tetragonal TaNbCo3Al3 (P4mm), under biaxial strain of +2% in the (001) plane | DFT (r2SCAN) (remark: doubtful: the average over energy may be far from the value at the Fermi level itself, and can even change the other way) | density of states N(E) averaged over approximately EF ± 0.2 eV 0.810 states/eV per atom
Sc2S (P63mc) | DFT (r2SCAN) | density of states N(E) averaged over approximately EF ± 0.2 eV 0.910 states/eV per atom
Rb2WBr2I4 (I4/mmm) | DFT (r2SCAN) (remark: doubtful: a missing or small moment may come from starting with too little spin, or none) | density of states N(E) averaged over approximately EF ± 0.2 eV 1.125 states/eV per atom
Ge3Si6C (R3m) | GFN1-xTB (tight binding) | density of states N(E) averaged over approximately EF ± 0.2 eV 0.089 states/eV per atom
Ba2IrO4 (I4/mmm) | DFT (PBEsol) | density of states N(E) averaged over approximately EF ± 0.2 eV 0.522 states/eV per atom
Pt4MgGa5 (Cm), +1% uniaxial strain along [001] | hybrid DFT (HSE06) | density of states N(E) averaged over approximately EF ± 0.2 eV 0.218 states/eV per atom | elastic strain energy 0.762 meV/atom | σ_uniaxial (tensile > 0) 1.381 GPa
trigonal SrZn2Sb2 (P-3m1), uniaxially strained by +1.2% along [1-100] | DFT (r2SCAN) | density of states N(E) averaged over approximately EF ± 0.2 eV 0.027 states/eV per atom | elastic strain energy 0.740 meV/atom | σ_uniaxial (tensile > 0) 1.009 GPa
Ir3Rh2 (I4/mmm) | MS-B86bl | density of states N(E) averaged over approximately EF ± 0.2 eV 1.039 states/eV per atom
monoclinic Ta3CoBi (P2_1/m) | DFT (PBEsol) | density of states N(E) averaged over approximately EF ± 0.2 eV 0.676 states/eV per atom
Sn4Se5S (C2/m) | DFT (r2SCAN) | density of states N(E) averaged over approximately EF ± 0.2 eV 0.299 states/eV per atom
hexagonal Fe3Sn (P6_3/mmc), cell parameters taken from Fe3Ga | MS-PBEl | density of states N(E) averaged over approximately EF ± 0.2 eV 0.468 states/eV per atom | spin polarization near EF -11.59 % | maximum local spin moment 2.149 μB [experimental value: unstrained Fe3Sn (D0_19, P63/mmc): ordered moment 2.27 μB (for Fe, 77 K)]
tetragonal Fe6GaTl (P4/mmm), under biaxial strain of +0.75% in the (001) plane | DFT-LDA | density of states N(E) averaged over approximately EF ± 0.2 eV 0.561 states/eV per atom | spin polarization near EF -18.05 % | maximum local spin moment 2.418 μB | magnetocrystalline anisotropy energy (positive for an easy axis) 0.040 meV/atom | MCA energy density (+ easy axis, − easy plane) 0.531 MJ/m³ | orbital magnetic moment of the most magnetic element 0.071 μB
orthorhombic ordered Hf0.5Zr1.5MoSi2 (Amm2), under biaxial strain of +2% in the (001) plane, other dimensions fixed | r2SCAN+SOC | density of states N(E) averaged over approximately EF ± 0.2 eV 0.342 states/eV per atom
Nb4W2RhCu (R-3m) | HISS | density of states N(E) averaged over approximately EF ± 0.2 eV 0.439 states/eV per atom
orthorhombic W2Co3PtNi2 (Pmm2), uniaxially strained by -1.5% along [001] | DFT (r2SCAN) | density of states N(E) averaged over approximately EF ± 0.2 eV 0.734 states/eV per atom | elastic strain energy 2.460 meV/atom | σ_uniaxial (tensile > 0) -4.248 GPa
TaNi (Pm-3m) | mBEEF | density of states N(E) averaged over approximately EF ± 0.2 eV 1.274 states/eV per atom | mean Fermi velocity ⟨vF⟩ 3.523 10⁵ m/s
1T-NbS2 (P-3m1) | DFT-LDA | density of states N(E) averaged over approximately EF ± 0.2 eV 0.520 states/eV per atom | mean Fermi velocity ⟨vF⟩ 5.066 10⁵ m/s | energy relative to the P63/mmc phase 26.28 meV/atom
monoclinic CuZr (Cm) | revTPSS | density of states N(E) averaged over approximately EF ± 0.2 eV 0.971 states/eV per atom
tetragonal YCu2Sn2 (P4/nmm), under biaxial strain of -2% in the (001) plane | rMS-RPBEl | density of states N(E) averaged over approximately EF ± 0.2 eV 0.329 states/eV per atom
monoclinic Co2Fe2Ni3 (Cm), cell parameters taken from Co2Pd2Ni3 | BEEF-vdW | density of states N(E) averaged over approximately EF ± 0.2 eV 1.161 states/eV per atom | spin polarization near EF -72.57 % | maximum local spin moment 2.797 μB
monoclinic Ag4Au5Pd (P2/m) | hybrid DFT (HSE06) | density of states N(E) averaged over approximately EF ± 0.2 eV 0.228 states/eV per atom
trigonal PtCu5Al4 (P3m1) | hybrid DFT (HSE06) (remark: doubtful) | density of states N(E) averaged over approximately EF ± 0.2 eV 0.243 states/eV per atom
monoclinic Ag5Au2 (C2/m), under biaxial strain of -2% in the (100) plane | WC | density of states N(E) averaged over approximately EF ± 0.2 eV 0.262 states/eV per atom
orthorhombic Hf2Ti2N (Cmmm) | SG4 | density of states N(E) averaged over approximately EF ± 0.2 eV 0.700 states/eV per atom | GH 42.84 GPa | VRH Young's modulus 117.4 GPa | isotropic Poisson ratio (VRH) 0.370 | longitudinal sound velocity vl (polycrystalline) 4.663 km s⁻¹ | shear sound speed (polycrystalline) 2.116 km s⁻¹
monoclinic SnReS4 (C2/m), external pressure of 6 GPa | DFT-LDA | density of states N(E) averaged over approximately EF ± 0.2 eV 0.570 states/eV per atom | maximum local spin moment 0.000 μB
Y2ZrIr3 (P4/mmm) | DFT (PBEsol) | density of states N(E) averaged over approximately EF ± 0.2 eV 0.491 states/eV per atom
tetragonal NdCuCoP2 (I-4m2) | PBEsol+SOC | density of states N(E) averaged over approximately EF ± 0.2 eV 1.507 states/eV per atom | maximum local spin moment 2.909 μB | maximum absolute local orbital moment 2.290 μB
monoclinic Ta2Hf5 (C2/m), cell parameters taken from Ta2Nb5 | DFT (r2SCAN) | density of states N(E) averaged over approximately EF ± 0.2 eV 1.137 states/eV per atom
hexagonal ZrMoSi (P-62m) | DFT-LDA | density of states N(E) averaged over approximately EF ± 0.2 eV 1.076 states/eV per atom
gamma TiAl, +1.5% shear, axes [110] and [001] | BLYP | density of states N(E) averaged over approximately EF ± 0.2 eV 0.926 states/eV per atom | mean Fermi velocity ⟨vF⟩ 3.594 10⁵ m/s | elastic strain energy 1.120 meV/atom | shear stress 1.417 GPa
orthorhombic Sc2PSe (Pmmn), cell parameters taken from Sc2AsSe | hybrid DFT (HSE06) | density of states N(E) averaged over approximately EF ± 0.2 eV 0.277 states/eV per atom | GH 57.35 GPa | VRH Young's modulus 138.2 GPa | isotropic Poisson ratio (VRH) 0.205 | longitudinal sound velocity vl (polycrystalline) 6.151 km s⁻¹ | shear sound speed (polycrystalline) 3.748 km s⁻¹
NaPdSb (P63/mmc) | DFT (r2SCAN) (remark: doubtful) | density of states N(E) averaged over approximately EF ± 0.2 eV 0.484 states/eV per atom